Calculated properties

* monoclinic ZrO2, Ta_{Zr}: the study of a defect in HSE06 (with r²SCAN's lattice and size correction) defect's donor level by HSE06, below the conduction-band bottom 0.69 eV, defect's deepest level by HSE06, from the nearer band edge 0.69 eV
* behierite (TaBO4): r²SCAN static permittivity 14.3
* SrSiTeO6 (space group P312): HSE06+D3 calculated band gap 5.73 eV
* Ag2SiSe3 (space group Cmc21), V on Si's site: r²SCAN+rVV10, against HSE06's band edges defect's acceptor level, above the valence-band top 1.00 eV, defect's deepest level, from the nearer band edge 0.49 eV
* K2Pb2O3 (space group I2_13, cubic): r²SCAN+rVV10 density 6.18 g/cm³, energy above competing phases -55 meV/atom, cohesive energy 3.80 eV/atom [experiment: density 5.98 g/cm³ (cubic)]
* ZrMoN (space group P4/nmm, tetragonal): PBEsol energy of formation -1.26 eV per atom
* Gd2ZrO5 (space group Cmcm, orthorhombic): HSE06 calculated least direct gap 5.59 eV
* Ba2NF (space group R-3m): r²SCAN energy of formation -1.97 eV per atom
* Li2Mg3Si2 (space group R3m, rhombohedral): HSE06 calculated band gap 0.38 eV
* Y8N (space group P-3m1, trigonal), ISPIN = 1: r²SCAN volume 29.7 Å³ per atom
* ZrCo4Al (space group F-43m, cubic), (3 3 1) slab: r²SCAN surface energy 2.31 J/m²
* LaPd2O4 (space group I4_1/a, tetragonal), (2 1 1) slab: r²SCAN (remark: on (211), with the saddle 0.53 eV below the gas) barrier to splitting gaseous H2 in r2SCAN 0 eV
* Sc2Mg2Pd (space group I4/mmm, tetragonal): r²SCAN bulk modulus 62 GPa
* Hf2Ta2C3 (space group R-3m), compare: mixture: BEEF-vdW formation energy in BEEF-vdW -0.775 eV per atom, spread of the formation energy over BEEF-vdW's ensemble 0.167 eV per atom, spread of the energy above the mixture of its competing phases 9 meV per atom, share of the ensemble in which it lies below the mixture of its competing phases 34 %
* Ti6PdGe (space group Pm-3): r²SCAN energy of formation -0.40 eV per atom
* MnSn(BO3)2 (space group R-3), ion: H, by: interstitial, directions: 3: a search for hops corrected in HSE06 (with a learned potential, which alone relaxed some or all structures) migration barrier for interstitial H in all three directions, by HSE06 0.951 eV
* Na3ScBr6 (space group P-31c, trigonal), H_{i}: r²SCAN+rVV10, against HSE06's band edges defect's deepest level, from the nearer band edge 1.80 eV, defect's donor level, below the conduction-band bottom 1.80 eV, defect's acceptor level, above the valence-band top 3.01 eV, formation energy of interstitial H⁺ at the valence-band top -0.35 eV
* LuYO2(O2) (space group Cm, monoclinic): G₀W₀@r²SCAN calculated band gap by G0W0 6.38 eV
* AgIn3As2Te2 (space group P-4m2, tetragonal): r²SCAN+rVV10 volume 30.7 Å³ per atom
* CaYO(BO3) (space group Pnma, orthorhombic): r²SCAN shear modulus 50 GPa, Young's modulus 129 GPa
* (NS2)8(AsF6)7(PF6) (space group C2/m, monoclinic): HSE06 calculated band gap 3.32 eV
* ScMn2Ga5 (space group I4/mmm, tetragonal): r²SCAN bulk modulus 88 GPa
* Y3Cu3Sb4 (space group I-43d, cubic), (1 0 0) slab: r²SCAN+rVV10 (remark: may be polar) surface energy 1.34 J/m²
* CoIr (space group Pmma, orthorhombic): r²SCAN net moment 0.00 μB per atom